First-principles data

| crystal | symmetry | system | functional | remark | vacuum work function [eV] |
|---|---|---|---|---|---|
| MnFe2Ni2 | R-3m | (0001) surface, 12.0 Å film | HISS | doubtful: the cells may be in different spin or electronic states, so their differences needn't come from the stated change | 4.22 |
| MgAuIn | - | thin (110)-oriented layer, approx. thickness 9 Å, Hg instead of the outermost Au | optB88-vdW | - | 4.28 |
| Y5PdAl4(110) | P4/mmm | slab thickness = 7.5 Å | r²SCAN+SOC | - | 3.65 |
| Mg5La2Y | I4/mmm | (110) surface, 10.3 Å film | r²SCAN | - | 3.45 |
| Ca6AuSb2(10-10) | P-62m | slab thickness = 21.3 Å | HISS | doubtful | 2.71 |
| Mg2La2Sb2N(001) | I4/mmm | slab thickness = 8.0 Å | LDA | - | 2.41 |
| TaAu(110) | P4/mmm | slab thickness = 12.2 Å | r²SCAN | - | 4.37 |
| NbCoGe(001) | Pnma | slab thickness = 7.1 Å | r²SCAN | - | 4.08 |
| Hf2ZrNi(110) | P4/mmm | slab thickness = 11.2 Å | r²SCAN+rVV10 | - | 3.92 |
| V4Rh | C2/m | (001) surface, 10.5 Å film | r²SCAN | - | 3.82 |
| MgSc2O | R3m | (11-20) surface, 4.8 Å film | GGA-PBEsol | - | 3.24 |
| Hf5Ru4Co | P4/mmm | (110) surface, 9.1 Å film | BEEF-vdW | - | 4.49 |
| Sc3RhNi2Sn3(10-10) | P-62m | slab thickness = 6.3 Å | BEEF-vdW | - | 3.91 |
| KZrTe2 | - | (11-20) film, about 8 Å thick (on the ordered crystal's own axes), with Rb for the outermost K | HSEsol | - | 3.21 |
| ScHf4Rh5(110) | P4/mmm | slab thickness = 9.2 Å | LDA | - | 3.85 |
| BaLaAu4 | - | (11-20) film, about 7 Å thick (on the ordered crystal's own axes) | TM | - | 3.40 |